Relaxed structures from a DFT study of these cases:
- As on Ga's site with added H near the interface of Al2O3 on As-terminated In0.5Ga0.5As(001)
- As on Ga's site near the interface of Al2O3 on As-terminated In0.5Ga0.5As(001)

They can include metastable forms and reference structures, such as a clean host or a free molecule. Learned potentials proposed many of the starting structures, and made any amorphous part.

A periodic cell (Al58As57Ga23H5In24O81, charge +1), relaxed in r2SCAN:
248
Lattice="11.849 0 0 0 11.7451 0 -0.5169 -0.4714 31.2563" pbc="T T T"
As 0.926 0.722 0.234
As 4.144 4.709 0.219
As 7.961 2.068 0.251
As 8.127 7.744 0.263
As 10.665 4.843 0.411
H 5.255 5.731 0.404
As 0.687 6.509 0.513
As 3.474 9.341 0.638
As 9.617 9.702 0.641
In 11.82 2.758 1.561
In 5.805 8.726 1.552
Ga 2.662 11.46 1.6
Ga 8.54 0.006 1.748
In 5.739 2.937 1.687
Ga 2.638 5.718 1.916
Ga 9.019 5.941 1.862
In 11.707 8.619 1.89
As 4.129 1.292 3.001
As 10.103 1.39 3.108
As 7.407 4.416 3.109
As 4.206 7.195 3.184
As 7.27 10.174 3.206
As 1.435 4.112 3.299
As 1.418 10.132 3.309
As 10.153 7.288 3.512
Ga 8.713 2.834 4.572
In 5.681 11.667 4.639
Ga 2.879 2.714 4.651
In 5.738 5.72 4.683
Ga 2.833 8.64 4.675
In 11.612 11.627 4.658
In 11.739 5.649 4.769
Ga 8.672 8.757 4.756
As 1.461 1.292 6.107
As 7.352 1.364 6.078
As 4.199 4.187 6.14
As 7.312 7.229 6.148
As 4.155 10.151 6.144
As 10.046 4.233 6.155
As 1.479 7.182 6.163
As 10.065 10.183 6.185
Ga 8.71 -0.084 7.584
In -0.122 2.785 7.56
In 5.795 2.776 7.637
Ga 2.824 5.676 7.564
Ga 8.693 5.759 7.584
In 5.751 8.698 7.632
In 11.693 8.67 7.595
Ga 2.789 11.589 7.611
As 10.133 1.331 9.029
As 4.167 7.133 9.023
As 4.166 1.313 9.092
As 1.443 4.266 9.061
As 7.357 4.3 9.089
As 10.068 7.212 9.06
As 1.431 10.136 9.087
As 7.371 10.185 9.064
Ga 8.801 2.828 10.444
Ga 2.792 8.573 10.449
Ga 2.806 2.805 10.524
In 11.647 5.711 10.505
Ga 8.727 8.715 10.527
In -0.147 -0.109 10.554
In 5.788 -0.129 10.565
In 5.717 5.725 10.58
As 7.46 1.413 11.917
As 4.218 9.969 11.872
As 1.44 1.399 12.033
As 10.106 4.223 12.017
As 1.373 7.19 11.961
As 7.334 7.233 11.981
As 10.11 10.176 12.023
As 4.125 4.237 12.092
Ga 2.851 11.481 13.185
Ga 8.78 -0.01 13.439
In 5.938 2.869 13.446
Ga 8.693 5.733 13.37
Ga 2.673 5.736 13.458
In -0.148 8.684 13.485
In -0.153 2.836 13.602
In 5.799 8.673 13.554
As 4.62 0.858 14.451
As 9.951 7.222 14.833
As 1.478 10.274 14.803
As 4.024 7.17 14.884
As 7.444 10.295 14.886
As 7.356 4.443 15.032
As 10.119 1.377 15.114
H 3.549 1.779 15.149
As 1.166 4.533 15.161
As 2.512 2.722 16.349
Ga 8.812 8.836 16.281
Ga 2.874 8.867 16.259
In -0.112 -0.202 16.531
Ga 8.705 2.953 16.46
In 5.512 5.745 16.486
In 5.718 11.485 16.488
In 11.355 5.963 16.588
As 6.609 7.956 17.504
As 0.762 8.061 17.543
As 4.445 3.52 17.612
As 2.079 0.731 17.725
H 8.455 0.409 17.814
As 7.326 1.42 17.804
As 4.683 9.539 17.894
As 10.65 9.549 17.924
As 9.952 4.518 18.275
H 1.069 7.791 19.002
Al 2.987 3.949 19.411
O 1.395 4.677 19.748
O 9.598 -0.221 19.756
O 6.856 5.896 19.82
Al -0.178 3.772 19.874
Al 6.908 7.853 19.911
O -0.02 1.984 19.956
Al 8.608 5.715 19.99
Al 1.552 1.085 20.072
O 6.938 9.628 20.184
O 4.505 0.333 20.316
Al 7.438 1.773 20.252
O 8.759 7.491 20.401
Al 10.39 1.075 20.513
O 9.12 2.359 20.531
O 2.754 2.474 20.518
O 3.814 5.161 20.518
Al 8.328 10.683 20.526
O 6.022 2.795 20.711
Al 5.628 10.822 20.65
Al 4.444 1.927 20.823
Al 5.454 5.761 20.875
O 7.117 0.176 20.969
Al 2.124 5.847 21.028
O 5.443 7.528 21.083
O 1.137 -0.114 21.25
O 2.633 7.521 21.4
O 11.136 3.881 21.604
O 8.716 4.972 21.619
O 0.378 6.402 21.589
Al 9.84 8.249 21.663
O -0.308 8.904 21.83
O 9.126 9.877 21.881
Al 9.319 3.342 22.032
Al 4.133 8.326 22.02
O 4.736 10.039 22.032
O 10.503 0.77 22.288
O 6.207 5.142 22.404
Al 1.079 7.866 22.379
Al 0.651 10.415 22.358
O 4.345 2.672 22.515
Al 6.132 3.345 22.469
O 1.983 4.793 22.507
O 7.756 2.559 22.62
Al 0.172 5.016 22.638
Al 2.706 3.275 22.904
Al 7.899 5.916 22.936
O 9.283 7.169 22.991
O 1.938 9.409 23.018
Al 9.729 10.847 23.229
Al 11.394 1.872 23.362
O 1.228 2.453 23.356
Al 4.785 10.98 23.596
O 5.874 0.762 23.728
O 10.072 3.021 23.691
O 4.094 7.718 23.72
O 11.41 10.734 23.809
O 8.462 0.031 24.003
Al 7.46 1.487 24.007
O 3.525 0.518 24.14
O 1.222 7.315 24.081
O 7.082 7.089 24.214
O 6.087 3.159 24.31
O 11.438 5.181 24.326
O 8.284 4.863 24.394
O 6.133 10.03 24.386
Al 4.63 1.932 24.472
O 9.059 9.451 24.53
Al 8.808 7.728 24.626
Al 2.574 8.576 24.566
O 3.226 3.314 24.677
Al 5.39 7.191 24.788
Al 9.939 4.323 24.922
O 3.763 9.966 24.857
O -0.062 1.391 25.032
Al 7.718 10.46 24.976
Al 6.664 4.614 25.131
Al 1.487 2.37 25.271
O 5.114 5.488 25.286
Al 0.8 6.116 25.325
Al -0.149 -0.306 25.404
Al 3.014 -0.307 25.692
O 7.886 1.665 25.802
Al 3.605 4.633 25.859
O 2.452 5.892 25.944
O 9.572 6.954 25.95
O 1.346 10.729 25.931
Al 5.323 9.848 26.007
O 2.452 1.29 26.311
O 4.94 1.958 26.282
O 0.952 3.664 26.282
O 5.33 8.089 26.321
O 2.23 8.426 26.323
O 10.294 0.017 26.48
O 9.844 3.459 26.457
Al 9.523 1.661 26.599
O 7.116 10.251 26.609
Al 6.555 2.309 26.791
O 6.807 4.074 26.772
O 0.283 6.715 26.91
O 4.414 11.105 26.89
Al 10.565 7.545 27.258
O 11.138 9.242 27.264
Al 1.131 9.542 27.346
O 3.511 3.848 27.478
Al 2.13 6.969 27.491
Al 3.494 2.027 27.568
Al 1.092 3.647 28.015
Al 10.621 10.813 27.997
Al 5.202 7.607 28.054
O 3.831 6.51 28.244
Al 9.687 3.693 28.315
Al 7.697 9.997 28.272
O 9.38 1.915 28.37
O 6.901 2 28.449
Al 6.753 4.837 28.366
O 6.587 6.573 28.433
O 8.426 8.441 28.35
O 0.463 11.123 28.371
O 1.854 2.123 28.644
O 11.343 4.09 28.711
O 1.673 5.291 28.714
O 1.766 8.435 28.666
O 9.051 11.095 28.738
Al 4.751 11.203 28.661
O 8.46 4.899 28.773
O 10.339 6.743 28.848
O 4.698 9.145 28.785
O 4.457 1.323 28.92
Al 3.615 4.885 29.001
O 6.547 11.147 29.026
Al 8.442 6.846 29.109
Al 8.003 0.785 29.224
O 5.426 4.083 29.233
O 2.97 11.026 29.186
Al 1.547 0.444 29.361
Al -0.098 5.719 29.378
Al 3.054 9.263 29.589
Al 5.672 2.342 29.724
H 9.533 9.423 30.469

A periodic cell (Al58As57Ga23H5In24O81, charge +1), relaxed in r2SCAN:
248
Lattice="11.849 0 0 0 11.7451 0 -0.5169 -0.4714 31.2563" pbc="T T T"
As 0.917 0.749 0.224
As 7.945 2.081 0.25
As 4.139 4.731 0.221
As 8.114 7.757 0.259
As 10.658 4.875 0.411
H 5.249 5.755 0.403
As 0.681 6.539 0.503
As 3.465 9.379 0.647
As 9.596 9.719 0.638
In 5.793 8.745 1.55
In 11.81 2.785 1.551
Ga 2.646 11.498 1.602
Ga 8.522 0.026 1.745
In 5.722 2.966 1.688
Ga 2.624 5.75 1.907
Ga 9.005 5.97 1.865
In 11.691 8.647 1.884
As 4.099 1.338 3.012
As 10.086 1.419 3.097
As 7.387 4.446 3.111
As 4.184 7.225 3.182
As 7.248 10.201 3.206
As 1.413 4.15 3.293
As 1.393 10.168 3.306
As 10.135 7.322 3.514
In 5.652 -0.048 4.628
Ga 8.694 2.862 4.561
Ga 2.845 2.768 4.665
In 5.712 5.751 4.683
Ga 2.808 8.675 4.668
In 11.586 11.663 4.657
In 11.717 5.679 4.769
Ga 8.648 8.788 4.758
As 1.413 1.35 6.113
As 7.323 1.398 6.063
As 10.015 4.268 6.15
As 4.122 10.192 6.135
As 4.159 4.249 6.16
As 1.449 7.225 6.161
As 7.276 7.268 6.151
As 10.029 10.228 6.19
Ga 2.758 -0.096 7.587
Ga 8.656 -0.05 7.587
In 5.774 2.82 7.613
In 11.667 2.825 7.588
Ga 2.786 5.749 7.594
Ga 8.659 5.79 7.576
In 5.71 8.74 7.632
In 11.666 8.715 7.587
As 10.016 7.27 9.04
As 4.166 1.343 9.066
As 10.037 1.379 9.057
As 1.404 4.307 9.066
As 7.314 4.337 9.086
As 4.118 7.228 9.064
As 1.394 10.218 9.059
As 7.315 10.228 9.082
In 11.628 -0.078 10.527
Ga 2.82 2.842 10.482
Ga 8.672 2.834 10.497
In 11.593 5.779 10.477
Ga 2.756 8.727 10.475
Ga 8.669 8.749 10.531
In 5.746 -0.084 10.603
In 5.678 5.768 10.563
As 1.423 1.412 11.946
As 1.312 7.318 11.885
As 10.001 4.286 11.991
As 7.278 7.267 11.985
As 4.157 10.113 11.993
As 10.053 10.218 12.021
As 7.318 1.464 12.067
As 4.085 4.302 12.056
Ga 2.755 -0.139 13.34
In 0.156 3.264 13.273
Ga 2.602 5.865 13.344
Ga 8.606 5.765 13.408
Ga 8.727 -0.01 13.462
In 11.611 8.695 13.479
In 5.709 2.898 13.609
In 5.75 8.697 13.574
H 11.144 1.988 14.685
As 9.918 7.194 14.848
As 1.379 10.253 14.824
As 4.178 1.141 14.894
As 4 7.169 14.858
As 7.436 10.267 14.912
As 7.316 4.414 15.075
As 1.506 4.489 15.065
As 10.02 1.212 15.391
Ga 2.829 8.848 16.253
In 11.504 5.81 16.365
Ga 8.734 8.727 16.355
In 5.406 5.655 16.49
In 5.698 11.457 16.462
As 2.626 2.138 16.555
Ga 8.677 3.002 16.598
In -0.043 11.374 16.778
As 0.744 7.928 17.501
As 6.53 7.882 17.506
As 4.477 3.334 17.712
H 8.465 0.371 17.805
As 7.315 1.365 17.834
As 4.615 9.54 17.882
As 2.284 0.126 18.007
As 10.608 9.355 17.998
As 10.027 4.54 18.232
H 1.091 7.588 18.936
Al 3.014 3.906 19.454
O 9.649 -0.265 19.739
O 1.421 4.633 19.743
O 6.887 5.857 19.814
O 0.038 1.924 19.914
Al -0.148 3.718 19.858
Al 6.928 7.825 19.898
Al 8.64 5.689 19.977
Al 1.602 1.005 20.14
O 6.966 9.606 20.161
O 4.575 0.322 20.347
Al 7.48 1.738 20.275
O 8.773 7.461 20.405
Al 10.435 1.033 20.504
O 9.168 2.323 20.516
O 3.845 5.136 20.516
Al 8.373 10.646 20.511
O 2.762 2.442 20.596
O 6.08 2.784 20.717
Al 5.682 10.803 20.679
Al 4.497 1.928 20.801
Al 5.491 5.73 20.874
O 7.179 0.139 20.997
Al 2.147 5.823 21.024
O 5.473 7.498 21.081
O 1.138 -0.108 21.374
O 2.659 7.493 21.406
O 11.174 3.831 21.585
O 8.759 4.939 21.605
O 0.405 6.366 21.587
Al 9.864 8.218 21.66
O -0.286 8.866 21.856
O 9.152 9.845 21.879
Al 9.358 3.305 22.02
Al 4.163 8.295 22.02
O 4.767 10.008 22.037
O 10.509 0.736 22.284
O 6.248 5.118 22.404
Al 1.104 7.825 22.392
Al 0.658 10.371 22.413
O 4.398 2.653 22.512
Al 6.176 3.323 22.471
O 2.016 4.757 22.491
O 7.795 2.522 22.612
Al 0.207 4.968 22.627
Al 2.732 3.221 22.851
Al 7.938 5.884 22.925
O 9.305 7.142 22.99
O 1.955 9.367 23.042
Al 9.736 10.819 23.234
O 1.245 2.435 23.346
Al 11.422 1.827 23.353
Al 4.803 10.957 23.599
O 5.899 0.735 23.738
O 10.105 2.985 23.679
O 4.123 7.694 23.723
O 11.408 10.703 23.839
O 8.48 0.007 24.015
Al 7.484 1.466 24.011
O 3.546 0.498 24.134
O 1.255 7.262 24.088
O 7.107 7.049 24.222
O 6.133 3.133 24.311
O -0.387 5.145 24.312
O 8.322 4.833 24.383
O 6.147 10 24.389
Al 4.653 1.916 24.459
O 9.062 9.423 24.53
Al 8.824 7.7 24.624
Al 2.6 8.538 24.574
O 3.245 3.291 24.652
Al 5.416 7.169 24.793
Al 9.97 4.283 24.908
O 3.778 9.946 24.861
O -0.033 1.372 25.031
Al 7.728 10.438 24.981
Al 6.698 4.603 25.122
Al 1.513 2.365 25.251
O 5.139 5.463 25.278
Al 0.833 6.054 25.328
Al -0.133 -0.318 25.42
Al 3.028 -0.32 25.687
O 7.907 1.648 25.807
Al 3.631 4.607 25.841
O 2.492 5.878 25.949
O 1.364 10.719 25.943
O 9.586 6.937 25.953
Al 5.333 9.831 26.009
O 2.468 1.283 26.299
O 4.955 1.951 26.274
O 0.977 3.673 26.26
O 5.346 8.071 26.325
O 2.245 8.412 26.328
O 10.312 0.008 26.493
O 9.869 3.437 26.453
Al 9.536 1.644 26.609
O 7.121 10.245 26.614
Al 6.571 2.302 26.78
O 6.832 4.066 26.767
O 0.308 6.683 26.905
O 4.426 11.096 26.889
Al 10.599 7.521 27.242
O 11.154 9.223 27.263
Al 1.147 9.529 27.349
O 3.527 3.836 27.47
Al 2.153 6.955 27.489
Al 3.507 2.017 27.556
Al 1.107 3.643 28
Al 10.628 10.791 28.004
Al 5.219 7.598 28.06
Al 9.701 3.689 28.308
O 3.848 6.503 28.254
Al 7.697 9.998 28.279
O 9.389 1.912 28.378
O 6.91 1.994 28.441
Al 6.767 4.824 28.363
O 6.602 6.56 28.435
O 8.416 8.444 28.37
O 0.468 11.104 28.38
O 1.859 2.115 28.626
O 11.357 4.085 28.702
O 1.69 5.279 28.711
O 1.779 8.419 28.669
O 9.056 11.094 28.74
Al 4.758 11.198 28.659
O 8.475 4.891 28.771
O 10.349 6.739 28.836
O 4.708 9.137 28.789
O 4.462 1.318 28.915
Al 3.63 4.874 28.994
O 6.552 11.149 29.034
Al 8.45 6.842 29.102
Al 8.012 0.786 29.226
O 5.435 4.075 29.231
O 2.975 11.02 29.18
Al 1.552 0.44 29.353
Al -0.084 5.717 29.366
Al 3.061 9.259 29.59
Al 5.681 2.333 29.714
H 9.511 9.444 30.468

A periodic cell (Al58As57Ga23H5In24O81, charge +1), relaxed in r2SCAN:
248
Lattice="11.849 0 0 0 11.7451 0 -0.5169 -0.4714 31.2563" pbc="T T T"
As 0.913 0.744 0.222
As 4.14 4.729 0.219
As 7.95 2.08 0.251
As 8.112 7.758 0.256
As 10.652 4.869 0.408
H 5.251 5.752 0.403
As 0.676 6.533 0.504
As 3.459 9.37 0.644
As 9.595 9.717 0.639
In 11.801 2.778 1.553
In 5.788 8.742 1.552
Ga 2.642 11.491 1.601
Ga 8.521 0.024 1.747
In 5.719 2.96 1.689
Ga 2.622 5.746 1.906
Ga 9.001 5.967 1.862
In 11.688 8.641 1.886
As 4.095 1.331 3.01
As 10.081 1.414 3.104
As 7.384 4.442 3.109
As 4.18 7.221 3.184
As 7.246 10.199 3.203
As 1.409 4.146 3.287
As 1.39 10.162 3.305
As 10.13 7.316 3.514
In 5.651 -0.051 4.629
Ga 8.685 2.859 4.567
Ga 2.839 2.763 4.66
In 5.709 5.745 4.683
Ga 2.803 8.671 4.67
In 11.582 11.653 4.66
In 11.713 5.671 4.767
Ga 8.645 8.786 4.756
As 1.406 1.349 6.108
As 7.315 1.393 6.071
As 7.274 7.265 6.146
As 4.117 10.191 6.135
As 4.154 4.239 6.155
As 10.01 4.264 6.151
As 1.442 7.218 6.16
As 10.025 10.221 6.194
Ga 2.753 -0.091 7.582
Ga 8.66 -0.049 7.593
In 5.75 2.805 7.623
In 11.652 2.81 7.589
Ga 2.781 5.738 7.587
Ga 8.655 5.791 7.577
In 5.709 8.738 7.626
In 11.653 8.697 7.593
As 1.383 10.222 9.039
As 4.136 1.342 9.09
As 10.032 1.376 9.076
As 1.395 4.297 9.056
As 7.304 4.33 9.072
As 4.116 7.22 9.051
As 10.018 7.247 9.058
As 7.314 10.223 9.075
Ga 2.757 8.741 10.437
In 11.642 -0.081 10.541
Ga 2.767 2.839 10.507
Ga 8.669 2.861 10.506
In 11.589 5.732 10.496
In 5.68 5.762 10.549
Ga 8.67 8.747 10.528
In 5.748 -0.087 10.594
As 1.301 7.343 11.835
As 1.398 1.414 12.001
As 10.037 4.24 12.014
As 4.084 4.287 12.047
As 7.284 7.252 11.975
As 4.167 10.093 11.971
As 10.039 10.226 12.019
As 7.318 1.46 12.053
Ga 2.663 5.931 13.238
Ga 2.76 -0.165 13.307
Ga 8.617 5.729 13.373
Ga 8.759 0.037 13.486
In -0.202 2.813 13.548
In 11.599 8.692 13.461
In 5.717 2.881 13.6
In 5.753 8.678 13.559
As 1.085 4.772 14.742
As 9.88 7.209 14.83
As 1.392 10.23 14.794
As 4.197 1.106 14.878
As 3.998 7.145 14.863
As 7.422 10.284 14.869
As 7.321 4.407 15.056
As 10.17 1.374 15.174
H 2.088 4.044 15.605
Ga 2.843 8.857 16.233
Ga 8.717 8.775 16.312
As 2.674 2.1 16.547
Ga 8.704 2.928 16.484
In 5.441 5.65 16.486
In 11.365 5.935 16.516
In 5.723 11.447 16.458
In -0.087 11.465 16.627
As 6.537 7.889 17.495
As 0.732 8.018 17.523
As 4.502 3.332 17.705
H 8.503 0.349 17.775
As 7.36 1.347 17.808
As 2.236 0.132 17.943
As 4.621 9.531 17.869
As 10.585 9.463 17.936
As 9.997 4.486 18.251
H 1.035 7.702 18.974
Al 3.025 3.911 19.436
O 9.649 -0.25 19.748
O 1.431 4.641 19.733
O 6.892 5.865 19.813
O 0.043 1.934 19.907
Al -0.138 3.726 19.861
Al 6.933 7.828 19.89
Al 8.645 5.689 19.979
Al 1.605 1.01 20.105
O 6.97 9.61 20.155
O 4.578 0.319 20.325
Al 7.491 1.735 20.251
O 8.786 7.465 20.393
Al 10.443 1.045 20.505
O 9.171 2.331 20.52
O 2.773 2.431 20.539
O 3.853 5.139 20.505
Al 8.376 10.65 20.508
O 6.089 2.774 20.712
Al 5.688 10.809 20.676
Al 4.5 1.925 20.787
Al 5.495 5.736 20.871
O 7.181 0.144 20.99
Al 2.156 5.825 21.017
O 5.478 7.504 21.078
O 1.146 -0.119 21.331
O 2.666 7.496 21.398
O 11.183 3.834 21.588
O 8.763 4.944 21.608
O 0.414 6.367 21.582
Al 9.868 8.22 21.657
O -0.281 8.868 21.841
O 9.155 9.848 21.876
Al 9.36 3.31 22.025
Al 4.168 8.302 22.016
O 4.772 10.015 22.034
O 10.525 0.747 22.283
O 6.249 5.118 22.398
Al 1.11 7.83 22.381
Al 0.665 10.377 22.392
O 4.391 2.658 22.495
Al 6.177 3.32 22.464
O 2.026 4.762 22.488
O 7.801 2.533 22.623
Al 0.215 4.973 22.627
Al 2.744 3.238 22.878
Al 7.937 5.887 22.925
O 9.307 7.146 22.985
O 1.962 9.376 23.028
Al 9.742 10.82 23.231
Al 11.428 1.842 23.354
O 1.255 2.444 23.351
Al 4.808 10.962 23.597
O 5.903 0.741 23.733
O 10.112 2.997 23.683
O 4.126 7.7 23.718
O 11.417 10.703 23.826
O 8.487 0.01 24.011
Al 7.49 1.468 24.01
O 3.552 0.504 24.135
O 1.258 7.275 24.079
O 7.109 7.058 24.216
O 6.124 3.139 24.306
O -0.38 5.154 24.312
O 8.32 4.839 24.386
O 6.153 10.007 24.387
Al 4.661 1.916 24.466
O 9.069 9.427 24.527
Al 8.827 7.703 24.621
Al 2.603 8.547 24.566
O 3.256 3.295 24.661
Al 5.419 7.174 24.79
Al 9.973 4.295 24.912
O 3.783 9.951 24.856
O -0.027 1.37 25.025
Al 7.735 10.442 24.979
Al 6.696 4.602 25.123
Al 1.515 2.361 25.258
O 5.142 5.469 25.28
Al 0.833 6.074 25.323
Al -0.13 -0.32 25.411
Al 3.034 -0.319 25.687
O 7.91 1.65 25.806
Al 3.635 4.614 25.848
O 2.488 5.878 25.945
O 9.593 6.937 25.947
O 1.368 10.719 25.935
Al 5.34 9.834 26.007
O 2.474 1.281 26.303
O 4.962 1.948 26.277
O 0.978 3.663 26.267
O 5.35 8.075 26.322
O 2.249 8.413 26.322
O 10.317 0.01 26.487
O 9.871 3.442 26.454
Al 9.541 1.648 26.606
O 7.129 10.245 26.611
Al 6.576 2.3 26.785
O 6.832 4.065 26.767
O 0.309 6.692 26.902
O 4.431 11.094 26.889
Al 10.596 7.526 27.243
O 11.157 9.228 27.258
Al 1.15 9.53 27.344
O 3.532 3.837 27.473
Al 2.154 6.957 27.486
Al 3.512 2.017 27.561
Al 1.109 3.642 28.005
Al 10.635 10.796 27.999
Al 5.22 7.599 28.057
O 3.85 6.503 28.248
Al 9.704 3.689 28.311
Al 7.706 9.996 28.276
O 9.394 1.911 28.376
O 6.916 1.993 28.445
Al 6.769 4.826 28.362
O 6.604 6.562 28.431
O 8.428 8.441 28.359
O 0.476 11.106 28.374
O 1.866 2.115 28.631
O 11.361 4.085 28.706
O 1.691 5.281 28.71
O 1.783 8.422 28.664
O 9.063 11.093 28.737
Al 4.764 11.197 28.66
O 8.477 4.893 28.768
O 10.353 6.738 28.835
O 4.71 9.137 28.788
O 4.47 1.317 28.917
Al 3.632 4.876 28.997
O 6.558 11.145 29.032
Al 8.454 6.842 29.102
Al 8.018 0.784 29.228
O 5.44 4.076 29.233
O 2.981 11.021 29.182
Al 1.556 0.439 29.355
Al -0.082 5.717 29.369
Al 3.064 9.259 29.589
Al 5.687 2.334 29.717
H 9.511 9.444 30.469

A periodic cell (Al58As57Ga23H5In24O81, charge +1), relaxed in r2SCAN:
248
Lattice="11.849 0 0 0 11.7451 0 -0.5169 -0.4714 31.2563" pbc="T T T"
As 0.915 0.726 0.229
As 4.135 4.711 0.223
As 7.949 2.066 0.256
As 8.111 7.741 0.263
As 10.644 4.84 0.416
H 5.245 5.732 0.417
As 0.668 6.505 0.517
As 3.459 9.347 0.643
As 9.595 9.7 0.647
In 11.799 2.754 1.564
In 5.786 8.723 1.559
Ga 2.641 11.464 1.608
In 5.718 2.936 1.696
Ga 8.519 0.003 1.757
Ga 2.619 5.717 1.918
Ga 8.999 5.943 1.869
In 11.684 8.615 1.897
As 4.096 1.302 3.017
As 10.081 1.389 3.116
As 7.383 4.418 3.119
As 4.18 7.196 3.191
As 7.246 10.174 3.216
As 1.409 4.114 3.303
As 1.39 10.135 3.314
As 10.128 7.289 3.524
Ga 8.685 2.833 4.578
In 5.649 11.667 4.643
Ga 2.841 2.725 4.676
In 5.709 5.72 4.693
Ga 2.803 8.642 4.681
In 11.582 11.624 4.67
In 11.713 5.645 4.778
Ga 8.644 8.756 4.771
As 1.413 1.3 6.131
As 7.316 1.366 6.082
As 4.119 10.157 6.149
As 4.16 4.206 6.164
As 10.014 4.233 6.163
As 1.447 7.187 6.171
As 7.277 7.232 6.164
As 10.03 10.188 6.205
Ga 8.662 -0.081 7.599
In 5.756 2.777 7.64
In 11.663 2.779 7.596
Ga 2.788 5.7 7.596
Ga 8.662 5.758 7.595
In 5.71 8.707 7.643
In 11.659 8.665 7.607
Ga 2.754 11.596 7.618
As 4.136 1.31 9.098
As 10.045 1.338 9.075
As 1.403 4.266 9.066
As 7.315 4.299 9.094
As 4.123 7.177 9.065
As 10.029 7.215 9.074
As 1.395 10.143 9.092
As 7.323 10.192 9.085
In 11.643 -0.123 10.548
Ga 2.769 2.803 10.521
Ga 8.695 2.822 10.509
In 11.608 5.705 10.512
Ga 2.755 8.631 10.506
Ga 8.681 8.717 10.542
In 5.746 -0.121 10.595
In 5.693 5.742 10.572
As 1.378 1.393 12
As 7.344 1.415 12.037
As 10.047 4.223 12.021
As 1.337 7.194 11.955
As 7.298 7.236 12.001
As 4.174 10.046 11.969
As 10.054 10.179 12.038
As 4.104 4.249 12.055
Ga 2.766 -0.192 13.269
Ga 2.671 5.741 13.421
Ga 8.648 5.719 13.388
Ga 8.755 -0.006 13.486
In -0.211 8.655 13.473
In -0.203 2.82 13.573
In 5.802 2.903 13.559
In 5.754 8.66 13.58
As 4.233 1.14 14.762
As 1.404 10.232 14.8
As 4.006 7.137 14.899
As 9.956 7.15 14.855
As 7.413 10.277 14.894
As 1.321 4.374 15.052
As 7.33 4.442 15.069
As 10.123 1.36 15.156
H 1.438 1.551 15.235
As 2.512 2.207 16.148
Ga 8.752 8.753 16.309
Ga 2.845 8.855 16.252
In 5.687 -0.241 16.459
Ga 8.695 2.943 16.484
In 5.459 5.694 16.542
In 11.487 5.825 16.506
In -0.162 11.442 16.596
As 6.551 7.932 17.51
As 0.749 7.984 17.518
As 4.412 3.452 17.565
As 2.125 0.385 17.792
H 8.438 0.372 17.79
As 7.317 1.396 17.81
As 10.603 9.427 17.946
As 4.646 9.559 17.872
As 9.991 4.506 18.253
H 1.073 7.697 18.97
Al 3.018 3.948 19.393
O 9.637 -0.235 19.739
O 1.418 4.662 19.736
O 6.889 5.887 19.814
O 0.02 1.965 19.922
Al -0.153 3.754 19.866
Al 6.929 7.845 19.903
Al 8.642 5.709 19.978
Al 1.589 1.058 20.062
O 6.962 9.624 20.169
O 4.548 0.326 20.332
Al 7.463 1.761 20.252
O 8.78 7.485 20.395
Al 10.423 1.065 20.497
O 9.148 2.345 20.523
O 2.775 2.455 20.476
O 3.841 5.152 20.5
Al 8.363 10.672 20.508
O 6.052 2.789 20.71
Al 5.668 10.82 20.668
Al 4.468 1.93 20.801
Al 5.484 5.749 20.861
O 7.161 0.165 20.979
Al 2.148 5.836 21.016
O 5.467 7.517 21.078
O 1.16 -0.12 21.258
O 2.657 7.508 21.397
O 11.168 3.856 21.598
O 8.75 4.963 21.609
O 0.401 6.389 21.58
Al 9.864 8.241 21.653
O -0.284 8.893 21.827
O 9.151 9.869 21.871
Al 9.342 3.329 22.024
Al 4.159 8.314 22.015
O 4.764 10.026 22.035
O 10.529 0.764 22.275
O 6.234 5.134 22.395
Al 1.102 7.853 22.373
Al 0.671 10.405 22.357
O 4.359 2.673 22.498
Al 6.152 3.338 22.463
O 2.009 4.785 22.497
O 7.779 2.554 22.616
Al 0.197 5.002 22.629
Al 2.731 3.274 22.914
Al 7.924 5.906 22.925
O 9.303 7.163 22.984
O 1.958 9.398 23.016
Al 9.746 10.841 23.221
Al 11.418 1.866 23.352
O 1.251 2.453 23.358
Al 4.802 10.975 23.595
O 5.893 0.758 23.725
O 10.092 3.011 23.685
O 4.116 7.712 23.719
O 11.425 10.726 23.805
O 8.484 0.028 24
Al 7.48 1.482 24.002
O 3.544 0.514 24.14
O 1.245 7.301 24.075
O 7.102 7.081 24.209
O 6.104 3.154 24.304
O -0.391 5.17 24.318
O 8.305 4.856 24.388
O 6.151 10.028 24.386
Al 4.651 1.926 24.472
O 9.074 9.446 24.523
Al 8.824 7.722 24.618
Al 2.594 8.567 24.562
O 3.25 3.311 24.679
Al 5.412 7.188 24.788
Al 9.959 4.312 24.914
O 3.78 9.962 24.855
O -0.045 1.384 25.025
Al 7.737 10.458 24.974
Al 6.684 4.609 25.126
Al 1.5 2.364 25.271
O 5.135 5.485 25.286
Al 0.82 6.103 25.32
Al -0.135 -0.312 25.4
Al 3.029 -0.312 25.69
O 7.901 1.66 25.8
Al 3.628 4.631 25.861
O 2.472 5.887 25.944
O 9.586 6.952 25.946
O 1.361 10.726 25.93
Al 5.34 9.846 26.006
O 2.467 1.286 26.309
O 4.957 1.953 26.281
O 0.966 3.661 26.281
O 5.347 8.088 26.321
O 2.244 8.423 26.319
O 10.31 0.014 26.479
O 9.86 3.453 26.453
Al 9.537 1.656 26.598
O 7.133 10.252 26.608
Al 6.571 2.304 26.789
O 6.822 4.069 26.769
O 0.3 6.707 26.903
O 4.427 11.099 26.891
Al 10.585 7.537 27.25
O 11.151 9.237 27.262
Al 1.144 9.539 27.343
O 3.527 3.845 27.48
Al 2.144 6.967 27.487
Al 3.507 2.024 27.567
Al 1.102 3.645 28.015
Al 10.633 10.808 27.996
Al 5.214 7.605 28.055
O 3.843 6.507 28.245
Al 9.697 3.692 28.311
Al 7.707 9.998 28.273
O 9.39 1.913 28.369
O 6.913 2 28.45
Al 6.763 4.831 28.365
O 6.597 6.567 28.431
O 8.427 8.441 28.36
O 0.475 11.117 28.37
O 1.864 2.12 28.642
O 11.352 4.088 28.713
O 1.683 5.288 28.715
O 1.778 8.431 28.662
O 9.063 11.095 28.738
Al 4.761 11.2 28.662
O 8.471 4.897 28.769
O 10.349 6.741 28.841
O 4.707 9.142 28.79
O 4.468 1.321 28.919
Al 3.626 4.883 29.003
O 6.557 11.147 29.027
Al 8.449 6.843 29.106
Al 8.014 0.784 29.227
O 5.436 4.081 29.238
O 2.98 11.024 29.19
Al 1.555 0.442 29.362
Al -0.088 5.718 29.377
Al 3.061 9.261 29.592
Al 5.682 2.338 29.723
H 9.512 9.43 30.477
